Computed values

amorphous indium gallium zinc oxide with an atomic ratio of In:Ga:Zn = 3:1:1, O atom (neighbours Ga at 1.86 Å (which has 4 O), In at 2.06 Å (4 O), In at 2.18 Å (6 O)), non-defective cell, melt-quench realization 5, spectrum broadened by 1 eV, photon energies calibrated using the experimental ZnO peak by r2SCAN with a full core hole (remark: such values missed their lab check; a learned potential made the glass) -> E_onset (O K-edge, σ = 0.25 Mb) 531.65 eV, O K-edge XAS centroid (528–548 eV) 538.21 eV, energy of the 1st of 2 peaks in the oxygen K-edge X-ray absorption spectrum 535.2 eV, photon energy of O K-edge absorption peak 2 of 2 537.3 eV
Ga-Zn-O in the amorphous phase (Ga:Zn at. ratio 5:1), O atom (of a hydroxyl; neighbours Ga at 1.90 Å (which has 4 O), Ga at 2.04 Å (5 O); H at 0.982 Å; 0.98 Å from the defect) at interstitial H (charge +1; as a hydroxyl; nearest metals Ga at 2.3 Å, Ga at 2.4 Å, Ga at 2.6 Å, Zn at 2.6 Å and Ga at 3.1 Å), broadening of 1 eV, energy axis shifted so the ZnO peak matches experiment by r2SCAN with a full core hole (remark: such values missed their lab check; a learned potential made the glass) -> E_onset (O K-edge, σ = 0.25 Mb) 534.17 eV, O K-edge XAS centroid (528–548 eV) 539.63 eV, energy of the 1st of 2 peaks in the oxygen K-edge X-ray absorption spectrum 536.8 eV, photon energy of O K-edge absorption peak 2 of 2 545.8 eV
amorphous indium gallium zinc oxide with an atomic ratio of In:Ga:Zn = 3:2:1, O atom (neighbours Ga at 1.84 Å (which has 4 O), Zn at 2.14 Å (6 O), In at 2.27 Å (5 O), In at 2.31 Å (6 O); 3.29 Å from the defect) at an O vacancy (charge +2; the missing O was bonded to 2 In, 1 Ga and 1 Zn; nearest metals Zn at 2.5 Å, In at 2.8 Å, Ga at 2.8 Å, In at 3.3 Å and In at 3.5 Å), broadening of 1 eV, energy axis shifted so the ZnO peak matches experiment by r2SCAN with half a core hole (remark: such values missed their lab check; a learned potential made the glass; includes a lasting rearrangement of the glass) -> E_onset (O K-edge, σ = 0.25 Mb) 531.44 eV, O K-edge XAS centroid (528–548 eV) 538.82 eV, energy of the 1st of 3 peaks in the oxygen K-edge X-ray absorption spectrum 533.0 eV, photon energy of O K-edge absorption peak 2 of 3 535.6 eV, O K-edge XANES peak position (peak 3 of 3) 540.3 eV
amorphous In-Ga-Zn oxide (In:Ga:Zn = 1:3:2), O atom (neighbours Ga at 1.89 Å (which has 5 O), Zn at 1.99 Å (4 O), Zn at 1.99 Å (4 O), Zn at 2.00 Å (4 O)), defect-free, quenched sample 8, 1 eV broadening, energy scale calibrated to ZnO's measured peak by r2SCAN with a full core hole (remark: such values missed their lab check; a learned potential made the glass) -> E_onset (O K-edge, σ = 0.25 Mb) 532.64 eV, O K-edge XAS centroid (528–548 eV) 538.86 eV, O K-edge absorption peak energy (single peak) 538.7 eV
amorphous indium gallium zinc oxide with an atomic ratio of In:Ga:Zn = 2:1:2, O atom (neighbours Ga at 1.88 Å (which has 5 O), Zn at 2.04 Å (4 O), In at 2.18 Å (4 O), In at 2.25 Å (6 O); 2.43 Å from the defect) at an O vacancy (charge +2; the missing O was bonded to 2 In and 1 Zn; nearest metals In at 1.7 Å, In at 2.4 Å, Zn at 2.8 Å, Ga at 3.1 Å and Zn at 3.5 Å), broadening of 1 eV, energy axis shifted so the ZnO peak matches experiment by LAK with a full core hole on r2SCAN geometries (remark: such values missed their lab check; a learned potential made the glass) -> E_onset (O K-edge, σ = 0.25 Mb) 532.13 eV, O K-edge XAS centroid (528–548 eV) 538.23 eV, energy of the 1st of 2 peaks in the oxygen K-edge X-ray absorption spectrum 534.5 eV, photon energy of O K-edge absorption peak 2 of 2 537.5 eV
In-Zn-O in the amorphous phase (In:Zn at. ratio 2:1), O atom (neighbours In at 2.13 Å (which has 5 O), In at 2.14 Å (5 O), In at 2.14 Å (5 O), In at 2.38 Å (6 O)), defect-free melt-quenched model 7, after rearrangement to a lower-energy configuration, 1 eV broadening, energies calibrated against the measured peak of ZnO by r2SCAN with half a core hole (remark: such values missed their lab check; a learned potential made the glass) -> E_onset (O K-edge, σ = 0.25 Mb) 531.56 eV, O K-edge XAS centroid (528–548 eV) 538.34 eV, energy of the 1st of 3 peaks in the oxygen K-edge X-ray absorption spectrum 533.4 eV, photon energy of O K-edge absorption peak 2 of 3 537.5 eV, O K-edge XANES peak position (peak 3 of 3) 545.3 eV
amorphous indium gallium zinc oxide with an atomic ratio of In:Ga:Zn = 2:1:3, O atom (neighbours Zn at 1.90 Å (which has 2 O), Zn at 1.96 Å (4 O), Zn at 2.03 Å (5 O), Zn at 2.08 Å (4 O); 2.83 Å from the defect) at an O vacancy (charge 0; the missing O was bonded to 1 In and 2 Zn; nearest metals Zn at 1.2 Å, In at 1.8 Å, Zn at 2.5 Å, Zn at 3.3 Å and Zn at 3.3 Å), broadening of 1 eV, energy axis shifted so the ZnO peak matches experiment by r2SCAN with a full core hole (remark: such values missed their lab check; a learned potential made the glass) -> E_onset (O K-edge, σ = 0.25 Mb) 532.03 eV, O K-edge XAS centroid (528–548 eV) 538.38 eV, energy of the 1st of 2 peaks in the oxygen K-edge X-ray absorption spectrum 534.8 eV, photon energy of O K-edge absorption peak 2 of 2 536.6 eV
Ga-Zn-O in the amorphous phase (Ga:Zn at. ratio 1:1), O atom (neighbours Ga at 1.86 Å (which has 5 O), Zn at 1.93 Å (4 O), Zn at 1.95 Å (5 O); 3.22 Å from the defect) at an O vacancy (charge +2; the missing O was bonded to 1 Ga and 3 Zn; nearest metals Ga at 2.5 Å, Zn at 2.6 Å, Zn at 2.7 Å, Zn at 2.8 Å and Ga at 3.6 Å), broadening of 1 eV, energy axis shifted so the ZnO peak matches experiment by r2SCAN with a full core hole (remark: such values missed their lab check; a learned potential made the glass; includes a lasting rearrangement of the glass) -> E_onset (O K-edge, σ = 0.25 Mb) 532.00 eV, O K-edge XAS centroid (528–548 eV) 538.61 eV, energy of the 1st of 3 peaks in the oxygen K-edge X-ray absorption spectrum 534.1 eV, photon energy of O K-edge absorption peak 2 of 3 537.0 eV, O K-edge XANES peak position (peak 3 of 3) 544.2 eV